Computed values

[r2SCAN ΔSCF on r2SCAN+rVV10 geometries] trimethylsilylated α-cristobalite SiO₂(101) (2.4 OSiMe3/nm², 2.4 OH/nm²), C atom (in a molecule with no bond to the surface; bonded to N and 2 C; C-N 1.35 Å, C-C 1.40 to 1.41 Å) of intact adsorbed benzotriazole, 0.61 nm⁻² coverage (remark: not checked against measurements; one of several forms of this termination): core-level C 1s binding-energy shift (relative to C bonded to N and 2 C in gaseous benzotriazole, 1.36, 1.39 and 1.41 Å from its heavy neighbours) = -0.80 eV, initial-state part of the C 1s shift (relative to C bonded to N and 2 C in gaseous benzotriazole, 1.36, 1.39 and 1.41 Å from its heavy neighbours) = 0.03 eV, final-state (screening) part of the C 1s shift (relative to C bonded to N and 2 C in gaseous benzotriazole, 1.36, 1.39 and 1.41 Å from its heavy neighbours) = -0.83 eV
[r²SCAN] amorphous indium-gallium oxide (1:2 In:Ga), Ga atom (bonded to 5 O; 2.41 Å from the defect) at an O vacancy holding two H (charge 0; as two H on metals; the missing O was bonded to 2 Ga; nearest metals Ga at 1.7 Å, Ga at 1.9 Å, Ga at 2.6 Å, In at 3.4 Å and In at 3.5 Å) (remark: such values missed their lab check; a learned potential made the glass; includes a lasting rearrangement of the glass): quadrupole coupling C_Q of ⁷¹Ga = 17.7 MHz, field-gradient asymmetry η = 0.34
[HSE06] monoclinic zirconium oxide, complex formed by Si at the Zr position and Nb at the Zr position, ground-state configuration in each charge state (remark: the supercell may bias an open shell's anisotropy; its two charges lie on unlike sites or axes; not checked against measurements): transition level above the valence band top at a hydrostatic volume change of -1.5% (0/-1) = 4.536 eV, transition level above the valence band top at a hydrostatic volume change of +1.5% (0/-1) = 4.433 eV, transition level above the valence band top at -2% biaxial strain in the (001) plane (0/-1) = 4.701 eV, transition level above the valence band top at +2% biaxial strain in the (001) plane (0/-1) = 4.302 eV, transition level above the valence band top at -1% strain under uniaxial stress along [100] (0/-1) = 4.511 eV, transition level above the valence band top at +1% strain under uniaxial stress along [100] (0/-1) = 4.440 eV
[HSE06 on r2SCAN geometries] a-InGaZnO (In:Ga:Zn = 4:1:1), O atom (bonded to 1 In and 2 Zn; to 2 In and 2 Zn without the defect; 3.46 Å from the defect) at an O vacancy (charge +2; the missing O was bonded to 4 In; nearest metals In at 2.0 Å, In at 2.3 Å, In at 2.5 Å, In at 2.6 Å and In at 3.1 Å) (remark: such values missed their lab check; a learned potential made the glass; includes a lasting rearrangement of the glass): quadrupole coupling C_Q of ¹⁷O = 5.00 MHz
[ωB97M-V//r2SCAN+rVV10] hydroxylated hexagonal La₂O₃(0001) (10.0 OH nm⁻²), reaction O-H* + Zr(NEtMe)4 → O-Zr(NEtMe)3* + HNEtMe (first ligand exchange), 1.20 nm² supercell (remark: not checked against measurements; includes a rearrangement after desorption): desorption energy of the gaseous product = -0.17 eV
[rev-vdW-DF2] reaction Ir(C2H4)2(acac)* → Ir(C2H4)2* + acac* on Ir(111) precovered with 5.6 CO per nm², 1.61 nm² cell, acac: acetylacetonate (remark: DFT didn't follow the whole path): Ir-O distance in the transition state (breaking bond) = 2.21 Å, magnitude of the transition state's imaginary frequency (rigid slab) = 117 cm-1, net Bader charge on the adsorbate in the transition state = 0.04 e, zero-point correction to the forward barrier = -0.04 eV
[HSE06 on r2SCAN geometries] Ge (Fd-3m), S on Ge's site at the Lomer edge dislocation, Burgers vector 1/2⟨110⟩, line along ⟨110⟩, glide plane (001), core structure: 5/7 ring, one defect per 16.1 Å of line (remark: the same calculation in r2SCAN missed its lab check in Si; may be much too strong, as the cell's other dislocations add to the shear; an electronic state is unsure; the crystal between the cell's cores is strongly sheared): binding energy to the dislocation (positive if they attract, Fermi level 0.05 eV above the valence band) = 1.08 eV, binding energy to the dislocation (positive if they attract, Fermi level 0.14 eV above the valence band) = 1.08 eV
[LC-ωPBE-D3(BJ)/SMD//B3LYP-D4 with no outer waters] the aqueous conversion of [Pb(C2H7NO)2(H2O)]²⁺ (roughly square pyramidal, singlet, ligand bound by 2 alcohol OH and 2 amine N, protonated at coordinated alcohol O ×2) to [Pb(C2H7NO)2]²⁺ (seesaw, singlet, ligand bound by 2 alcohol OH and 2 amine N, protonated at coordinated alcohol O ×2), balanced by liquid water; ligand, in any protonation state: ethanolamine (remark: not checked against measurements): standard Gibbs energy change at 25 °C = -6.6 kJ/mol
[transition-state theory on HSE06-D3(BJ)//r2SCAN+rVV10] H-covered Si(001)-2×1, strained by +1.5% in its plane, reaction Si3H8(g) + H* → SiH3* + Si2H6(g) (exchange with a surface group; the molecule's Si atom gives one of its own H atoms to the leaving group, and takes the surface's) at a surface Si atom, 2.44 nm² cell (remark: not checked against measurements): log10 of the rate of crossing the barrier in s⁻¹ (from the gas at 1 Torr, per free site, 400 °C) = -8.7, log10 of the rate of crossing the barrier in s⁻¹ (from the gas at 1 Torr, per free site, 600 °C) = -6.2, log10 of the rate of crossing the barrier in s⁻¹ (from the gas at 1 Torr, per free site, 800 °C) = -4.7, log10 of the rate of crossing the barrier in s⁻¹ (from the gas at 1 Torr, per free site, 1000 °C) = -3.6, log10 of the rate constant of crossing the barrier in s⁻¹ (from the adsorbed state, 400 °C) = -1.4, log10 of the rate constant of crossing the barrier in s⁻¹ (from the adsorbed state, 600 °C) = 1.9
[HSE06] N_O near the a-Al₂O₃/a-InGaZnO₄ interface, at a depth of 2.7 Å in amorphous InGaZnO₄ from interface 2, with 1 Ga, 2 In and 1 Zn nearest neighbors (remark: one site in one model; the defect moves or rebonds away from this site): net spin moment (charge state +4) = 1 μB, length of the N atom's shortest bond, to O (charge state +4) = 1.287 Å, intrinsic atomic orbital (IAO) charge of the N atom (charge state +4) = 0.15 e, largest Hirshfeld spin of one atom, on N (charge state +4) = 0.52 μB
[r2SCAN on HSE06 geometries] m-hafnium dioxide, complex formed by Ti at the Hf position and Sc at the Hf position, charge 0, spin 1/2, about C1 symmetry, nucleus: Hf with 7 O at 2.03 to 2.22 Å, 2.15 Å from the atom with the most spin (remark: a lower, rearranged state exists; the isotropic part lacks core polarization): isotropic ¹⁷⁷Hf hyperfine coupling a = -16.9 MHz, axial ¹⁷⁷Hf hyperfine coupling b (A∥ = a + 2b) = -0.54 MHz
[ωB97M-V/SMD//B3LYP-D4] H₂PO₄⁻-assisted Si–O hydrolysis step in the aqueous etching of SiO₂ (modeled by the Si(OSiH₃)₃-OH cluster), 3 extra explicit H2O, [etchant] = 1 M, associative pathway (remark: this method missed its lab check): Gibbs energy of the fourth transition state relative to the separated reactants (Si-O breaks, 25 °C) = 54.4 kJ/mol, Gibbs energy of the product complex relative to the separated reactants (25 °C) = 22.0 kJ/mol
[r²SCAN] SiGe (space group F-43m) doped with 7.3×10²⁰ cm⁻³ V occupying 3.12% of the Si sublattice, chemically ordered alloy, periodic neutral impurities, r2SCAN lattice of the undoped host, spin-orbit coupling neglected (remark: the same calculation in HSE06 missed its lab check): theoretical change in the band gap (undoped host with as many holes in jellium) = 0.016 eV, optical effective mass (undoped host with as many holes in jellium) = 0.318 m_e, unscreened plasma energy (undoped host with as many holes in jellium) = 1.78 eV
[r2SCAN+rVV10] zero-bias junction of w-Al₀.₆₇Sc₀.₃₃N(0001) with Ti-terminated TiN(111) on both sides, 8 cation planes thick, ordered alloy with zigzag chains of the rarer cation, rock-salt TiN strained to fit the film, abrupt single-domain model, with Pt in place of the metal of the electrode's first plane at its top interface, at the top electrode (remark: this method missed its lab check; the electrode is strained by up to 5.6%; an electrode reconstructed; includes any change in the interface's bonding): change in the electron barrier on polarization switching (pointing away from the electrode minus toward it) = -0.64 eV, effective screening length = -0.025 Å
[HSE06] C-type yttrium(III) oxide, Ge at the Y position, on Y bonded to 6 O at 2.28 Å on average, magnetization 0 μB per cell at charge -1 and 1 μB per cell at charge -2, not the lowest-energy form at charge -1 (remark: one vibration describes it poorly; such barriers missed their lab check, and real ones can be far lower): classical capture barrier from the configuration-coordinate curves (electron capture at charge -1) = 0.16 eV
[optB86b-vdW on r2SCAN geometries] Ti₂AlC (P6₃/mmc), Ni diffusion by exchange with a vacancy, replacing aluminum, with an aluminum-site vacancy as its partner (remark: not checked against measurements; a lower path may be missing; activation energies built on it missed their lab check): migration barrier (within the (001) plane) = 0.84 eV, top of the highest hop in which the guest moves (above the lowest guest-vacancy pair) = 0.23 eV
[RPBE] P diffusion along the coincidence interface of Ir(111) with O-terminated α-quartz SiO2(0001), matched at 13:4 surface cells, rotated by 13.9°, SiO2 strained by -0.4% and -0.4% (remark: the same calculation in r2SCAN missed its lab check; an idealized interface; metastable, as the host can rebuild around the defect): energy of the P interstitial or interstitialcy above the most stable state of P there = 0.00 eV
[PBEsol on rescaled r2SCAN geometries] AuAl₂ (purple gold) (Fm3̄m), freestanding 1.7 nm (100) film, 11-atomic-layer slab, Al termination on both surfaces, 300 K, current ∥ [001] (remark: not checked against measurements): ballistic conductance per width (Fermi level shifted by -0.2 eV) = 18.1 G₀/nm, ballistic conductance per width (Fermi level shifted by -0.1 eV) = 18.4 G₀/nm, ballistic conductance per width (Fermi level shifted by +0.1 eV) = 16.4 G₀/nm, ballistic conductance per width (Fermi level shifted by +0.2 eV) = 16.0 G₀/nm
[RPBE//rev-vdW-DF2] reaction H2* → 2 H* on Si-terminated PtSi(011) (axes b < a < c) precovered with 5.1 H per nm², supercell area of 1.58 nm² (remark: not checked against measurements): reaction energy (each species adsorbed separately) = 0.39 eV
[HSE06 on r2SCAN geometries] amorphous indium-zinc oxide (5:1 In:Zn), O atom (bonded to 3 In; 3.60 Å from the defect) at an O vacancy (charge +2; the missing O was bonded to 4 In; nearest metals In at 2.3 Å, In at 2.7 Å, In at 2.7 Å, In at 2.9 Å and In at 3.5 Å) (remark: such values missed their lab check; a learned potential made the glass; includes a lasting rearrangement of the glass): quadrupole coupling C_Q of ¹⁷O = 3.94 MHz
[PW6B95-D3(BJ)//ωB97X-D3(BJ)] reactant complex of the gas-phase abstraction Cu(dmap)2 + CH3 → Cu(CH3N(CH3)CHCH(CH3)O)(dmap) + CH4, singlet; dmap: 1-dimethylamino-2-propoxide (remark: not checked against measurements): enthalpy at 298 K relative to the separated reactants = -35.9 kJ/mol
[ωB97M-V/SMD//B3LYP-D4 with 12 explicit outer waters] [Hf(C₇H₄O₃)(OH)₂(H₂O)₃] in water, capped trigonal prismatic, singlet, ligand bound by 1 carboxyl O and 1 phenolic O; ligand, in any protonation state: salicylate: total intrinsic atomic orbital charge on the outer waters = 0.12 e
[HSE06] ordered AlSb₀.₁₂₅As₀.₈₇₅ (F4̄3m), Ag at the Al position, ordered alloy, 16e site, 4 As neighbours at a mean 2.48 Å (remark: may be too deep): emission width at 300 K (electron capture at charge -1) = 0.20 eV
[HSE06] 4H-carborundum, complex formed by vanadium at the Si position and S at the C position, 4H polytype, charge +1, spin 1, on the quasi-cubic site of C and the quasi-cubic site of Si, about C3v symmetry, nucleus: V with 4 C at 1.98 to 2.48 Å and 1 S at 2.31 Å, part of the defect and with the most spin (remark: not checked against measurements): quadrupole coupling eQVzz/h of ⁵¹V = -1.71 MHz, field-gradient asymmetry η = 0.00
[harmonic transition-state theory on r2SCAN+rVV10//rev-vdW-DF2] elementary step *RhCl(PF₃)₂ + *Al(CH₃)₂ → *Al(CH₃)₂Cl + *Rh(PF₃)₂ on the Rh(100) surface (remark: the same calculation in rev-vdW-DF2 missed its lab check on barriers; a ligand is bound by another atom than usual): log10 of the backward rate constant in s⁻¹ (300 °C, per site at unit coverages) = 7.5
[optB88-vdW//rev-vdW-DF2] HCOO on C₆H₆-precovered Mo(321) (1.2 C₆H₆/nm²), supercell area of 1.67 nm² (remark: the same calculation in rev-vdW-DF2 missed its lab check on clean surfaces): formation energy (against H2O(g), CH4(g) and H2(g)) = -0.67 eV
[r2SCAN+rVV10//rev-vdW-DF2] O-transfer step from adsorbed CH₃NC(CH₃)NCH₂O to the Cu(111) surface, CH₃NC(CH₃)NCH₂O* → CH₃NC(CH₃)NCH₂* + O* (remark: not checked against measurements): reaction energy (each species adsorbed separately) = 0.62 eV
[PBEsol] supported cluster of 4 bismuth atoms on bare β-Mo₂N(001), before reaction with the surface (remark: the same calculation in r2SCAN+rVV10 missed its lab check; the heaped form may be barely stable, or a saddle): energy of the heaped or upright form less the flat-lying form = 3.23 eV
[RPBE ΔSCF on r2SCAN+rVV10 geometries] clean Pd(111), N atom (bonded to 2 C and Si, and to Pd of the surface) of intact adsorbed SiMe3(NMe2), 0.95 nm⁻² coverage (remark: not checked against measurements): core-level N 1s binding-energy shift (relative to N bonded to 2 C and Si in gaseous SiMe3(NMe2), after adding the adsorbate-free surface's work function) = 0.16 eV
[PBEsol at r2SCAN's lattice] zincblende aluminium arsenide (F4̄3m), complex formed by a missing As atom and Be at the Al position, charge state 0, C_3v symmetry: mean distance from Be to 3 As neighbours (for the defect's Be, 64-site cell, one k-point) = 2.208 Å
[HSE06 on r2SCAN geometries] amorphous In-Ga oxide (In:Ga = 3:1), In atom (bonded to 6 O at 2.12 to 2.26 Å), defect-free, quenched sample 5 (remark: such values missed their lab check, which had only other elements; a learned potential made the glass): quadrupole coupling C_Q of ¹¹⁵In = -180 MHz
[optB86b-vdW on r2SCAN geometries] HfC (hafnium monocarbide) (Fm3̄m), Pt diffusion by exchange with a vacancy, replacing hafnium, with a hafnium-site vacancy as its partner (remark: not checked against measurements; an upper bound; activation energies built on it missed their lab check): migration barrier (in all three dimensions) = 5.73 eV, top of the highest hop in which the guest moves (above the lowest guest-vacancy pair) = 4.12 eV